ordered WAl0.5Ga0.5Se4 (Cm) by r²SCAN => Al–neighbour distance averaged over the 5 closest atoms 2.476 Å, Ga–neighbour distance averaged over the 5 closest atoms 2.512 Å